Q: What does r²SCAN+rVV10 give for a random alloy of Sc2Te1.875S1.125 (Fddd)?
A: The mixing energy is 46.1 meV/atom, the interaction parameter is 0.328 eV per shared site, the density is 4.60 g/cm³ and the volume above Vegard's law is 0.5 %.

Q: What does DFT (r2SCAN) give for a random alloy of GdGa0.25Sc0.75O3 (Pnma)?
A: The mixing energy is 5.6 meV/atom, the interaction parameter is 0.148 eV per shared site, the net spin moment is 0.00 μB/atom, the density is 6.99 g/cm³ and the volume above Vegard's law is 0.1 %.